DFT results

[DFT (r2SCAN)] SrCo3Si7 (R-3c): DOS at the Fermi level = 0.24 per eV per atom
[hybrid DFT (HSE06)] RbHI (C2/m): theoretical VBM–CBM gap = 5.3 eV
[DFT (r2SCAN)] W4Mo (I4/m): W 5d PDOS at E_F (states/eV/W atom) = 0.33, Mo 4d PDOS at E_F (states/eV/Mo atom) = 0.41
[r2SCAN+rVV10] In2PaBr4Cl2 (C2/m): V/N = 33 Å³ per atom